First-principles data

CoCp2 adsorbed on bare Mo(110), coverage 0.89 per nm², intact | r²SCAN+rVV10 (remark: partly dissociated, with a bond stretched by over 18%) | deformation energy of the surface: 0.59 eV | deformation energy of the adsorbate: 7.06 eV | interaction energy of the deformed adsorbate and surface: -12.05 eV
bare Ag(111) surface with adsorbed ethanethiol, coverage 0.87 per nm², intact | r²SCAN+rVV10 | deformation energy of the surface: 0.02 eV | deformation energy of the adsorbate: 0.03 eV | interaction energy of the deformed adsorbate and surface: -0.77 eV | nonlocal dispersion term of the adsorption energy: -0.33 eV
MoO₂Cl₂ on Ge(111) terminated by one Cl atom per surface Ge atom, coverage 0.80 per nm², intact | r²SCAN+rVV10 | deformation energy of the surface: 0.00 eV | deformation energy of the adsorbate: 0.00 eV | interaction energy of the deformed adsorbate and surface: -0.30 eV | nonlocal dispersion term of the adsorption energy: -0.21 eV | zero-point energy change on adsorption: 0.01 eV | highest harmonic wavenumber of the adsorbate: 1033 cm-1
SiH2(NEt2)2 adsorbed on bare TiN(111), ending in Ti, coverage 0.68 per nm², intact | r²SCAN+rVV10 (remark: the slab's magnetism is unchecked; the slab's magnetism is probably much exaggerated; at best metastable, as a reacted form is lower in r2SCAN+rVV10) | deformation energy of the surface: 0.08 eV | deformation energy of the adsorbate: 2.02 eV | interaction energy of the deformed adsorbate and surface: -5.60 eV | nonlocal dispersion term of the adsorption energy: -0.87 eV
SiMe3(NMe2) adsorbed on amorphous Ta2O5 with 4.7 OH per nm², coverage 0.79 per nm², intact | r²SCAN+rVV10 (remark: one small patch, and a learned potential made the glass; the surface is metastable, as it has a lower form; at best metastable, as a reacted form is lower in r2SCAN+rVV10) | deformation energy of the surface: 0.40 eV | deformation energy of the adsorbate: 0.30 eV | interaction energy of the deformed adsorbate and surface: -2.04 eV | nonlocal dispersion term of the adsorption energy: -0.72 eV
SiH2(NHtBu)2 adsorbed on hydroxylated β-Ga2O3(010), with 5.8 terminal OH and 5.8 bridging OH per nm², coverage 0.49 per nm², intact | r²SCAN+rVV10 | deformation energy of the surface: 0.11 eV | deformation energy of the adsorbate: 0.17 eV | interaction energy of the deformed adsorbate and surface: -1.45 eV | nonlocal dispersion term of the adsorption energy: -0.65 eV
RuO₄ adsorbed on amorphous HfO₂ (F: 6.7 nm⁻²), coverage 0.84 per nm², intact | r²SCAN+rVV10 (remark: the gap nearly closes, so it's sensitive to the cell and method; one small patch, and a learned potential made the glass; the surface is metastable, as it has a lower form) | deformation energy of the surface: 0.12 eV | deformation energy of the adsorbate: 0.04 eV | interaction energy of the deformed adsorbate and surface: -1.22 eV | nonlocal dispersion term of the adsorption energy: -0.44 eV | zero-point energy change on adsorption: 0.02 eV | highest harmonic wavenumber of the adsorbate: 993 cm-1
SiH₃Cl on clean monoclinic ZrO₂(1̄11), coverage 0.75 per nm², intact | r²SCAN+rVV10 (remark: at best metastable, as a reacted form is lower in r2SCAN+rVV10) | deformation energy of the surface: 1.12 eV | deformation energy of the adsorbate: 2.49 eV | interaction energy of the deformed adsorbate and surface: -4.68 eV | nonlocal dispersion term of the adsorption energy: -0.35 eV | zero-point energy change on adsorption: 0.05 eV | highest harmonic wavenumber of the adsorbate: 2159 cm-1
Hf(NMe2)4 adsorbed on β-Si3N4(0001) with 6.0 Si-H and 6.0 NH per nm², coverage 0.67 per nm², intact | r²SCAN+rVV10 | deformation energy of the surface: 0.04 eV | deformation energy of the adsorbate: 0.50 eV | interaction energy of the deformed adsorbate and surface: -1.37 eV | nonlocal dispersion term of the adsorption energy: -0.77 eV
Ti(OiPr)4 adsorbed on chlorinated rutile TiO2(110), with 2.6 terminal Cl and 2.6 bridging Cl per nm², coverage 0.44 per nm², intact | r²SCAN+rVV10 (remark: partly dissociated, with a bond stretched by over 18%; a bond of the surface opens) | deformation energy of the surface: 1.80 eV | deformation energy of the adsorbate: 2.08 eV | interaction energy of the deformed adsorbate and surface: -5.61 eV | nonlocal dispersion term of the adsorption energy: -1.06 eV
hexafluorobutadiene adsorbed on bare MgO(100), coverage 0.71 per nm², intact | r²SCAN+rVV10 (remark: at best metastable, as a reacted form is lower in r2SCAN+rVV10) | deformation energy of the surface: 1.26 eV | deformation energy of the adsorbate: 3.69 eV | interaction energy of the deformed adsorbate and surface: -6.11 eV | nonlocal dispersion term of the adsorption energy: -0.36 eV
GeH₄ adsorbed on bare wurtzite-phase ZnO(101̄0), coverage 0.75 per nm², intact | r²SCAN+rVV10 (remark: at best metastable, as a reacted form is lower in r2SCAN+rVV10) | deformation energy of the surface: 0.05 eV | deformation energy of the adsorbate: 0.02 eV | interaction energy of the deformed adsorbate and surface: -0.61 eV | nonlocal dispersion term of the adsorption energy: -0.19 eV | zero-point energy change on adsorption: 0.03 eV | highest harmonic wavenumber of the adsorbate: 2228 cm-1
Ta(NMe2)5 adsorbed on bare Cu(100), coverage 0.99 per nm², intact | r²SCAN+rVV10 | deformation energy of the surface: 0.01 eV | deformation energy of the adsorbate: 0.11 eV | interaction energy of the deformed adsorbate and surface: -1.36 eV | nonlocal dispersion term of the adsorption energy: -0.92 eV
InMe3 adsorbed on Si(100)-(2×1), with one Br on each dimer atom, coverage 0.85 per nm², intact | r²SCAN+rVV10 (remark: at best metastable, as a reacted form is lower in r2SCAN+rVV10) | deformation energy of the surface: 0.01 eV | deformation energy of the adsorbate: 0.01 eV | interaction energy of the deformed adsorbate and surface: -0.51 eV | nonlocal dispersion term of the adsorption energy: -0.28 eV
RuCp2 adsorbed on GaN(10-10), with one F on each top Ga and one H on each top N, coverage 1.01 per nm², intact | r²SCAN+rVV10 (remark: the gap nearly closes, so it's sensitive to the cell and method) | deformation energy of the surface: 0.01 eV | deformation energy of the adsorbate: 0.01 eV | interaction energy of the deformed adsorbate and surface: -0.64 eV | nonlocal dispersion term of the adsorption energy: -0.48 eV
acetylacetone (enol) adsorbed on α-quartz SiO2(10-10) with 7.6 vicinal silanols per nm², coverage 0.76 per nm², intact | r²SCAN+rVV10 | deformation energy of the surface: 0.20 eV | deformation energy of the adsorbate: 0.04 eV | interaction energy of the deformed adsorbate and surface: -1.06 eV | nonlocal dispersion term of the adsorption energy: -0.32 eV